Simulation summary

PBEsol+DMFT run on YTiPt4Al2 (P-6m2) finished: highest long-lived on-site d-electron moment in the paramagnetic (PM) phase = 0.196 Bohr magnetons, largest instantaneous d-shell magnetic moment = 1.589 Bohr magnetons, mass enhancement m*/m = 1.077
HSE06 run on delafossite LaCuO2 finished: min. optical phonon freq. at Γ (imag. as negative) = 115.9 cm⁻¹